Simulation summary

Compound & System & Theory & Remark & Result \\
\hline
CH$_3$NH$_2$(a) → CH$_3$NH(a) + H(a) on the Al-terminated (110) face of Al$_3$Ta & - & r2SCAN+rVV10//rev-vdW-DF2 & not checked against measurements & surface reaction energy ΔE, each adsorbate in its own cell -0.15 eV \\
Cu (111), bare & reaction Hhfac → C5HF6O2* + H* (by C-H scission; Hhfac = hexafluoroacetylacetone (enol)), 0.88 nm² supercell & optB88-vdW//r2SCAN+rVV10 & not checked against measurements & ΔE, separated reactants → adsorbed products 0.17 eV \\
loss of one F atom from adsorbed Al(CH$_3$)F to the Mo(111) surface, leaving Al(CH$_3$)* and F* & - & rev-vdW-DF2 & this method puts whole depositions too far uphill & surface reaction energy ΔE, each adsorbate in its own cell 0.38 eV \\
reaction Mo(cyclo[CCHCHCHCHCH])* → Mo* + cyclo[CCHCHCHCHCH]* on Si-terminated tetragonal MoSi2(112) & - & r2SCAN+rVV10//rev-vdW-DF2 & this method puts whole depositions too far uphill & surface reaction energy ΔE, each adsorbate in its own cell 1.67 eV \\
loss of one Cl atom from adsorbed SiCl$_2$(CH$_3$)$_2$ to the Ru(0001) surface, leaving SiCl(CH$_3$)$_2$* and Cl* & - & r2SCAN+rVV10//rev-vdW-DF2 & not checked against measurements & surface reaction energy ΔE, each adsorbate in its own cell -1.82 eV \\
the reaction cyclo[CH2CH2CH2CHCH]* → cyclo[CH2CH2CHCHCH]* + H* on Co(0001) & - & RPBE//rev-vdW-DF2 & not checked against measurements & surface reaction energy ΔE, each adsorbate in its own cell 0.14 eV \\
the reaction WF2* → WF* + F* on Si-terminated tetragonal WSi2(112) & - & optB88-vdW//rev-vdW-DF2 & this method puts whole depositions too far uphill & surface reaction energy ΔE, each adsorbate in its own cell -1.30 eV \\
fragmentation of adsorbed SiH$_2$OCH$_3$ into CH$_3$O and SiH$_2$ adspecies on Si-terminated TaSi$_2$(10$\bar{1}$2) & - & rev-vdW-DF2 & not checked against measurements; the surface itself rearranges & surface reaction energy ΔE, each adsorbate in its own cell -0.18 eV \\
Si(100)-(2×1) with two H per dimer, one on each dimer atom & reaction HfI4 → HfI3* + I* (opening one of the surface's Si-Si bonds), 1.18 nm² supercell & r2SCAN+rVV10 & not checked against measurements & ΔE, separated reactants → adsorbed products 1.75 eV \\
α-cristobalite SiO$_2$(101) terminated by 4.9 non-geminal single silanol groups per nm² & reaction Ge-O-H* + Hf(NMe2)4 → Ge-O-Hf(NMe2)3* + HNMe2 (next cycle's ligand exchange; following O-H* + GeCl4 → O-GeCl3* + HCl and then O-GeCl3* + H2O → O-GeCl2(OH)* + HCl and then O-GeCl2(OH)* + H2O → O-GeCl(OH)2* + HCl and then O-GeCl(OH)2* + H2O → O-Ge(OH)3* + HCl; the grafted Ge is bonded to one O of the surface), 1.63 nm² surface cell & r2SCAN+rVV10 & not checked against measurements; other bonds change too & overall reaction energy, from separated reactants to separated products -1.34 eV \\
dissociation of adsorbed BN into adsorbed B and N on Co/Si-terminated CoSi(100) & - & r2SCAN+rVV10//rev-vdW-DF2 & not checked against measurements; the energy of spin polarization is rev-vdW-DF2's; the slab's lower magnetic state isn't used & surface reaction energy ΔE, each adsorbate in its own cell 1.27 eV \\
the reaction Ti(NH2)Br3* → Ti(HBr)(NH)Br2* on N/Ti-terminated TiN(100) & - & optB88-vdW//rev-vdW-DF2 & this method puts whole depositions too far uphill & surface reaction energy ΔE, each adsorbate in its own cell 2.40 eV \\